Computed values

Compound	Symmetry	Theory	Formation energy from the elements [eV per atom]	measured
Zr2PtAu3	P4mm	r2SCAN	-0.81	-
TlI	Fm-3m	r²SCAN+rVV10	-0.70	TlI (Cmcm): formation enthalpy = -29.7 kcal/mol (298 K)
Ir5 Ta4 Ti1	P4/mmm	r2SCAN	-0.71	-
Ba3B6O11(OH)2	Pc	r2SCAN	-2.70	-